Simulation summary

1. a single Re adatom on Si(100)-(2×1), with one H on each dimer atom, including any reaction with the surface: rev-vdW-DF2 (remark: the same calculation in r2SCAN+rVV10 missed its lab check; an atom lies within the surface; it reacts with the surface, and a lower structure may well be missing) binding energy against the free atom (positive if bound) 5.05 eV
2. the aqueous cleavage of the Si-O bond of Si(CF3)(OH)2-OSiH3 (a cluster model of a low-k film or a silane's monolayer) by acid hydrolysis with H3O⁺, 3 further explicit waters, etchant at 1 mol/L, associative path: r2SCAN-D4/SMD//B3LYP-D4 (remark: this method missed its lab check; probably too high, as the hydronium must stay beside the bond) Gibbs energy barrier at 25 °C (largest rise from the reactants or any minimum reached first) 80.0 kJ/mol, log10 of the Eyring rate per bond in s⁻¹ (25 °C, 1 mol/L of etchant) -1.2
3. reaction Si<sub>2</sub>H<sub>6</sub>(a) + Br(a) → SiH<sub>3</sub>SiH<sub>2</sub>(a) + HBr(a) on Si-terminated (112) tetragonal WSi<sub>2</sub> precovered to 6.4 Br per nm², 1.24 nm² surface supercell: RPBE//rev-vdW-DF2 (remark: the layer has a lower arrangement that the search missed; the surface itself rearranges; the layer rearranges into a higher form than its reference, and a lower one may exist) energy of the transition state less that on the clean surface, both relative to the gas 2.30 eV
4. bare amorphous HfO2, Si atom (in C3H9Si; bonded to 3 C, and to O of the surface) of reacted SiMe3Cl (split into C3H9Si (on O) and Cl (on Hf)), coverage 0.84 per nm²: r2SCAN ΔSCF on r2SCAN+rVV10 geometries (remark: its lab check passed, but had no case like this; one small patch, and a learned potential made the glass; other products may be lower) core-level Si 2p3/2 binding energy (from the vacuum level of the adsorbate-free surface, calibrated to one measured line) 105.96 eV
5. amorphous InGaZnO4 with 6.9 OH per nm², Pt atom (bonded to 4 C, and to 2 O of the surface) of intact adsorbed Pt(MeCp)Me3, coverage 0.86 per nm²: r2SCAN on r2SCAN+rVV10 geometries (remark: one small patch, and a learned potential made the glass; the surface is metastable, as it has a lower form; partly dissociated, with a bond stretched by over 18%; a bond of the surface opens) Bader charge of Pt (ground state) 0.71 e, Bader charge of Pt (with the core hole, counting its charge) 0.69 e, adsorbate's gain of Bader electrons with the core hole (which overstates the charge transfer) 0.23
6. TaF<sub>5</sub> + In(CH<sub>3</sub>)<sub>3</sub> → Ta(CH<sub>3</sub>)F<sub>4</sub> + In(CH<sub>3</sub>)<sub>2</sub>F ligand-exchange transition state in the gas phase, S = 0 pathway, step 2 of 2: ωB97X-D3(BJ) Ta-F distance (bond that the reaction breaks) 2.06 Å, Ta-F Mayer bond order (bond that the reaction breaks) 0.52, In-C distance (bond that the reaction breaks) 2.96 Å, In-C Mayer bond order (bond that the reaction breaks) 0.13, Ta-C distance (bond that the reaction forms) 2.23 Å, Ta-C Mayer bond order (bond that the reaction forms) 0.93
7. a-Ga-Zn-O (cation ratio Ga:Zn = 1:2), Zn atom (bonded to 4 O; 3.82 Å from the defect) at an O vacancy (charge 0; the missing O was bonded to 2 Ga and 2 Zn; nearest metals Ga at 1.5 Å, Zn at 1.5 Å, Ga at 1.9 Å, Zn at 2.9 Å and Ga at 3.5 Å): LAK on r2SCAN geometries (remark: such values missed their lab check; a learned potential made the glass) quadrupole coupling C_Q of ⁶⁷Zn 15.0 MHz
8. As on Si's site near the interface of SiO2 on Si0.75Ge0.25(001) strained to Si, layer: amorphous SiO<sub>2</sub>, distance from interface 1: 1.2 Å, bonded atoms: 4 O: r²SCAN (remark: one site in one model; includes a wider rearrangement of the stack; the defect moves or rebonds away from this site; the same calculation in HSE06 missed its lab check) effective correlation energy U (charge 0) 0.12 eV
9. one phosphorus atom on suspended defect-free monolayer 1H-MoS<sub>2</sub>: r2SCAN+rVV10 (remark: r2SCAN+rVV10 missed the one such barrier measured) energy relative to the free atom (at the transition state for passing through) 2.36 eV
10. ruthenium(0001) carrying a quarter monolayer of oxygen in hcp hollows, (2×2), band of the bend of CH bonded to two C and Pt (the 2nd highest in wavenumber of 5 such; one mode per cell) at the reacting site after the step Pt(MeCp)Me3 → C9H15Pt* + H* (Pt(MeCp)Me3 dissociates at a C-H bond of the ring's methyl), 1.0 nm² supercell: PBEsol (remark: not checked against measurements; the product may have lower forms) infrared intensity (per cell, field normal to the surface) 0.0 km/mol
11. rhombohedral yttrium oxide fluoride, Ag<sub>Y</sub> center: HSE06 (remark: less sure for a partly filled d or f shell; the host's gap may be too narrow) transition level above valence band (0/-1) 1.60 eV, transition level below conduction band (0/-1) 5.04 eV, transition level above valence band (-1/-2) 2.51 eV, transition level below conduction band (-1/-2) 4.13 eV
12. a-Ga-Zn-O (cation ratio Ga:Zn = 1:5), O atom (neighbours Ga at 1.81 Å (which has 4 O), Zn at 1.95 Å (4 O), Zn at 1.95 Å (4 O); 3.22 Å from the defect) at an O vacancy (charge 0; the missing O was bonded to 1 Ga and 3 Zn; nearest metals Zn at 1.4 Å, Zn at 1.8 Å, Zn at 1.9 Å, Ga at 3.0 Å and Zn at 3.4 Å): HSE06 ΔSCF on r2SCAN geometries (remark: not checked against measurements; a learned potential made the glass; includes a lasting rearrangement of the glass) core-level O 1s binding-energy shift (relative to its element's mean in the defect-free film) -0.46 eV
13. TiSi2 [Cmcm], Ga migration by the interstitial mechanism, axes a < c < b: r²SCAN magnetic moment of Ga (in the lowest state) 0 μB, relaxation volume (in the lowest state) 22.6 Å³, shortest Ga-Si distance (in the lowest state) 2.33 Å, shortest Ga-Ti distance (in the lowest state) 2.54 Å
14. wurtzite AlN [P63mc], Mg on Al's site next to Mg on Al's site, charge +1, spin 3/2, about C1 symmetry, nucleus: Mg with 4 N at 1.97 to 2.12 Å, part of the defect, 2.09 Å from the atom with the most spin: DD-PBE0 on HSE06 geometries (remark: the isotropic part lacks core polarization) isotropic ²⁵Mg hyperfine coupling a 6.31 MHz, axial ²⁵Mg hyperfine coupling b (A∥ = a + 2b) 0.78 MHz
15. gas-phase ion-pair formation e⁻ + YCl2(NMe2) → YCl2⁻ + NMe2⁺ (rearranged) + e⁻: PBE0-D3(BJ)//ωB97X-D3(BJ) (remark: not checked against measurements) thermochemical threshold energy at 0 K 8.20 eV
16. Nb/Pt(100), single adatom at a close-packed step: PBEsol (remark: the adatom is metastable, as it's lower once it enters or rearranges the surface) energy at the step's foot relative to the terrace -0.428 eV
17. bare (100) facet of TiN, band of the symmetric C-H stretch of CH3 bonded to Si (3 modes per cell) at the reacting site after the step SiMe3Cl → SiMe3* + Cl*, 1.2 nm² supercell: rev-vdW-DF2 (remark: such values missed their lab check in r2SCAN+rVV10; the product may have lower forms) harmonic wavenumber (intensity-weighted mean) 2892 cm-1
18. CF* → C* + F* on Ir(100): harmonic transition-state theory on rev-vdW-DF2 (remark: this method missed its lab check on barriers) log10 of the forward rate constant in s⁻¹ (200 °C) -0.5, log10 of the forward rate constant in s⁻¹ (300 °C) 1.8, log10 of the forward rate constant in s⁻¹ (400 °C) 3.5, log10 of the backward rate constant in s⁻¹ (300 °C, per site at unit coverages) 1.5
19. a-In-Ga-O (cation ratio In:Ga = 1:2), Ga atom (with a share of the trapped electrons; neighbours O at 1.83, 1.92 and 1.98 Å; nearest metal Ga at 2.47 Å; 1.69 Å from the defect) at an O vacancy (charge 0; the missing O was bonded to 2 Ga; nearest metals Ga at 1.6 Å, Ga at 1.7 Å, Ga at 2.6 Å, In at 3.3 Å and In at 3.5 Å): r2SCAN ΔSCF (remark: not checked against measurements; a learned potential made the glass) core-level Ga 2p binding-energy shift (relative to its element's mean in the defect-free film) -0.17 eV
20. acid hydrolysis of the Si–N bond in the silicon nitride cluster model SiF<sub>3</sub>-NHSiH<sub>3</sub> by H<sub>3</sub>O⁺ in aqueous solution, 2 additional explicit water molecules, 1 M etchant, associative mechanism: DLPNO-CCSD(T)/CBS//B3LYP-D4 plus ωB97M-V/SMD solvation (remark: this method missed its lab check; ωB97M-V's Si-N barriers are far below those from measured etch rates) Gibbs energy barrier at 25 °C (largest rise from the reactants or any minimum reached first) 55.6 kJ/mol, log10 of the Eyring rate per bond in s⁻¹ (25 °C, 1 mol/L of etchant) 3.0
21. gas-phase dissociative electron attachment e⁻ + MnCp(CO)2(NH3) → MnCp(CO)2⁻ + NH3: B2GP-PLYP-D3(BJ)//ωB97X-D3(BJ) (remark: not checked against measurements; the double hybrid and the other functionals disagree; spin-contaminated) thermochemical threshold energy at 0 K 0.83 eV
22. F⁻-induced Si–O bond scission in the SiGe model cluster SiH<sub>2</sub>(GeH<sub>3</sub>)-OH in water, 3 additional explicit water molecules, 1 M etchant, associative mechanism: B3LYP-D4/C-PCM (remark: this method missed its lab check; rough, as its top isn't a saddle) Gibbs energy rise at 25 °C (between the two points that set ωB97M-V's barrier) 87.6 kJ/mol
23. P42/nmc tetragonal ZrO<sub>2</sub> containing 6.25% tin on the metal sites, coherent with the (111) plane of the polar phase at -2% biaxial strain, in its own most stable orientation, one SQS supercell (Zr<sub>30</sub>Sn<sub>2</sub>O<sub>64</sub>): r2SCAN+rVV10 mean Bader charge of Sn 2.59 e, mean Bader charge of Zr 2.69 e, mean Bader charge of O -1.34 e
24. formation of IrH(Me-amd)(SiHCl<sub>2</sub>)(CO)<sub>2</sub> from Ir(Me-amd)(CO)<sub>2</sub> and SiH<sub>2</sub>Cl<sub>2</sub> by gas-phase oxidative addition, Me-amd: N,N'-dimethylacetamidinate: ωB97M-V//ωB97X-D3(BJ) (remark: this method missed its lab check on transition metals' reaction enthalpies) reaction enthalpy at 298 K -92.7 kJ/mol, Gibbs energy of reaction at 100 °C and 1 bar -24.4 kJ/mol, Gibbs energy of reaction at 200 °C and 1 bar -5.6 kJ/mol, Gibbs energy of reaction at 300 °C and 1 bar 13.1 kJ/mol, Gibbs energy of reaction at 400 °C and 1 bar 31.7 kJ/mol